Simulation summary

dehydrated a-SiO2 surface carrying free OH groups (1.4 per nm²) alongside strained, exposed Si atoms, W atom (in F5W; bonded to 5 F, and to O of the surface) of reacted WF6 (split into F5W (on O) and F (on Si)), adsorbate coverage of 0.69 per nm²
functional: r2SCAN+rVV10
remark: one small patch, and a learned potential made the glass; the surface is metastable, as it has a lower form; other products may be lower
minimum bond distance r_min(W–F): 1.84 Å
largest bonded W–F distance: 1.88 Å
interatomic distance of the W-O bond (adsorbate to substrate): 1.83 Å
height above the topmost non-hydrogen atom of the adsorbate-free surface: 0.3 Å